We ran r2SCAN+rVV10 on a ferroelectric o-phase (Pca21) Hf<sub>0.5</sub>Zr<sub>0.5</sub>O<sub>2</sub> (001) layer between two grounded Ta-terminated TaN (111) contacts (8 cation planes thick, ordered alloy, rock-salt TaN strained to fit the film, abrupt single-domain model, polarization counted from cubic fluorite, with 1/2 O added for each outermost cation at its top interface, polarized toward the top interface, at the interface that the polarization points toward) (remark: not checked against measurements; an electrode reconstructed) and found that its number of contacts per unit area between film O and electrode Ta atoms is 13.9 per nm², its length of the shortest contact between oxygen in the film and tantalum in the electrode is 1.95 angstrom, its average contact length d<sub>avg</sub> from oxygen in the film to tantalum in the electrode is 2.07 angstrom, its number of contacts per unit area between film Zr and electrode Ta atoms is 15.1 per nm², its length of the shortest contact between zirconium in the film and tantalum in the electrode is 2.98 angstrom and its average contact length d<sub>avg</sub> from zirconium in the film to tantalum in the electrode is 3.41 angstrom.
When a shorted capacitor of polar (Pca21) Hf0.5Zr0.5O2 (001) on Ti-ended TiN(111) and under Ta(110) (8 cation planes thick, ordered alloy, rock-salt TiN and bcc Ta strained to fit the film, abrupt single-domain model, polarization counted from cubic fluorite, polarized toward the top interface, at the interface that the polarization points toward) is calculated with r2SCAN+rVV10 (remark: not checked against measurements), the number of contacts per unit area between film O and electrode Ta atoms is 8.8 per nm², the length of the shortest contact between oxygen in the film and tantalum in the electrode is 2.02 angstrom, the average contact length d<sub>avg</sub> from oxygen in the film to tantalum in the electrode is 2.08 angstrom, the number of contacts per unit area between film Zr and electrode Ta atoms is 17.7 per nm², the length of the shortest contact between zirconium in the film and tantalum in the electrode is 2.92 angstrom and the average contact length d<sub>avg</sub> from zirconium in the film to tantalum in the electrode is 3.41 angstrom.